First-principles data

| Compound | Symmetry | Functional | Remark | net magnetization [Bohr magnetons per atom] |
|---|---|---|---|---|
| NaAg₃S₂ | Fd-3m, cubic | r²SCAN | - | 0.00 |
| HgUO₄ | Cmmm, orthorhombic | r²SCAN+rVV10 | - | 0.00 |
| ordered Ba₀.₂Ca₀.₈Te | I4/m, tetragonal | r²SCAN+rVV10 | - | 0.00 |
| NaMgSb | P4/nmm | r²SCAN+rVV10 | - | 0.00 |
| NbRuBi | F-43m, cubic | r²SCAN+rVV10 | - | 0.00 |
| PbSnI4 | C2/m | r²SCAN+rVV10 | - | 0.00 |
| DyLuS3 | Pnma | r²SCAN | 4f moments left out | 0.00 |
| NaSbF6 | R-3 | r²SCAN | - | 0.00 |
| K2CuRhCl6 | R-3 | rev-vdW-DF2 | - | 0.00 |
| La₂OsZn | Fm-3m, cubic | r²SCAN+rVV10 | - | 0.00 |
| Ca₄SiN₄ | P2₁/c, monoclinic | r²SCAN | - | 0.00 |
| Na2Cu4S3 | C2/m | r²SCAN | - | 0.00 |